Task: estimate the r²SCAN result for ScAgAu2 in Pmmn.
Answer: formation energy -0.58 eV/atom

Task: estimate the r²SCAN result for CeAuSiH in P-3m1.
Answer: formation energy -0.73 eV/atom

Q: What does r2SCAN+rVV10 give for K2ThSnS4 in P2/m?
A: The formation energy is -1.59 eV/atom.

Q: What does r²SCAN give for BaCr2AsO10 in P-1?
A: The formation energy is -1.83 eV/atom.

Task: estimate the r2SCAN+rVV10 result for KYMgS3 in P21/m.
Answer: formation energy -1.93 eV/atom

Task: estimate the r²SCAN result for MnAu6Ge in I4/mmm.
Answer: formation energy -0.04 eV/atom

Task: estimate the r²SCAN result for LaFeCo2 in R-3m.
Answer: formation energy 0.03 eV/atom

Task: estimate the r2SCAN+rVV10 result for K2AgZnCl5 in Cmc21.
Answer: formation energy -1.65 eV/atom

Task: estimate the r²SCAN result for Ta11Al4 in P2/m.
Answer: formation energy -0.22 eV/atom

Task: estimate the r²SCAN result for PdAg3Zn6 in P21/m.
Answer: formation energy -0.14 eV/atom

Task: estimate the r2SCAN+rVV10 result for Cs3La2US6 in C2/m.
Answer: formation energy -2.05 eV/atom

Q: What does r²SCAN give for Li3Ce2ScSe6 in C2/m?
A: The formation energy is -1.88 eV/atom.